Computed values

Within DD-PBE0 on HSE06 geometries, Be on Al's site next to Ti on Al's site in wurtzite AlN (space group P63mc) (charge -1, spin 1/2, about Cs symmetry, nucleus: Al with 4 N at 1.88 to 1.90 Å, 2.94 Å from the atom with the most spin, mean of 2 alike) (remark: the sign means little, as η is near 1) is found to have a quadrupole coupling eQVzz/h of ²⁷Al of -2.49 MHz.